According to hybrid DFT (HSE06), a vacancy on the Ga sublattice of GaN (in the q = -3 charge state) (remark: a lower structure may have been missed; this charge state may not be the stable one) has a distance from the vacant site to N (the 3 nearest N) of 2.10 Å and a distance from the vacant site to N (the 4th nearest N) of 2.17 Å.